We ran rev-vdW-DF2 on GeO8Si3 (R-3, #148) (+3% (0001) biaxial strain, out-of-plane dimension fixed) and found that its hole mass (harmonic mean over directions) is 1.207 m_e.

When ZnHfO3 (zinc hafnium oxide) (R3c, #161) is calculated with PBE+U (remark: doubtful), the hole mass (harmonic mean over directions) is 1.880 m_e.

We ran PBEsol on Sr2HfTiO6 (strontium hafnium titanium oxide) (P4/mmm, #123) (pressure: 5 GPa) (remark: doubtful) and found that its hole mass (harmonic mean over directions) is 1.204 m_e.

We ran r2SCAN on GeLi8O8Pb (Amm2, #38) (remark: doubtful) and found that its hole mass (harmonic mean over directions) is 1.373 m_e.